{"formula": "CdInSbS", "sg": "R3m", "xc": "PET-OMAD-S (machine-learned potential)", "remark": "without LO-TO splitting", "highest optical phonon frequency at Γ [1/cm]": 272}
{"formula": "ScMo2B4", "sg": "Immm", "xc": "HSE06 hybrid DFT", "remark": "without LO-TO splitting", "highest optical phonon frequency at Γ [1/cm]": 745}
{"formula": "K3ScCl6", "sg": "R-3", "case": "under uniaxial strain of +2.4% in the [0001] direction, other dimensions fixed", "xc": "r2SCAN meta-GGA", "remark": "without LO-TO splitting", "highest optical phonon frequency at Γ [1/cm]": 281}
{"formula": "ordered GaP0.25As0.25Sb0.5", "sg": "R3m", "case": "pressure: 6 GPa", "xc": "r2SCAN meta-GGA", "remark": "without LO-TO splitting", "highest optical phonon frequency at Γ [1/cm]": 384}
{"formula": "AlSnTe3", "sg": "P-31m", "case": "+1% (0001) biaxial strain", "xc": "r2SCAN+rVV10", "remark": "without LO-TO splitting", "highest optical phonon frequency at Γ [1/cm]": 270}
{"formula": "HfZrGeN", "sg": "P-6m2", "xc": "MACE-MPA-0 (machine-learned potential)", "remark": "without LO-TO splitting", "highest optical phonon frequency at Γ [1/cm]": 405}
{"formula": "B5Bi2As2Sb", "sg": "R3m", "case": "+2% (0001) biaxial strain", "xc": "r2SCAN meta-GGA", "remark": "without LO-TO splitting", "highest optical phonon frequency at Γ [1/cm]": 653}
{"formula": "W3Se2Te4", "sg": "P-6m2", "case": "uniaxially strained by -2.4% along [0001]", "xc": "r2SCAN+rVV10", "remark": "without LO-TO splitting", "highest optical phonon frequency at Γ [1/cm]": 293}
{"formula": "AgPS3", "sg": "Immm", "xc": "PET-OMAD-S (machine-learned potential)", "remark": "without LO-TO splitting", "highest optical phonon frequency at Γ [1/cm]": 621}
{"formula": "Ag2Au", "sg": "I4/mmm", "case": "in the Pd2Au lattice", "xc": "EAM (force field)", "remark": "without LO-TO splitting", "highest optical phonon frequency at Γ [1/cm]": 190}
{"formula": "TaRu3Ge2", "sg": "P4/mmm", "case": "-0.8% uniaxial strain along [001]", "xc": "PET-OMat-S (machine-learned potential)", "remark": "without LO-TO splitting", "highest optical phonon frequency at Γ [1/cm]": 252}
{"formula": "cubic MnZrF6", "case": "+0.5% (001) biaxial strain", "xc": "HSE06 hybrid DFT", "remark": "without LO-TO splitting", "highest optical phonon frequency at Γ [1/cm]": 637}